crystal	symmetry	case	functional	remark	Fermi contact term for ⁶⁹Ga [MHz]	⁶⁹Ga anisotropic hyperfine parameter b (A∥ = a + 2b) [MHz]
wurtzite GaN	P63mc	Mn on Ga's site next to Si on Ga's site, charge 0, spin 5/2, about Cs symmetry, nucleus: Ga with 4 N at 1.90 to 1.96 Å, 3.19 Å from the atom with the most spin, mean of 2 alike	r2SCAN on HSE06 geometries	the isotropic part lacks core polarization; in a test radical the isotropic part was over 25% off the all-electron value	10.4	0.58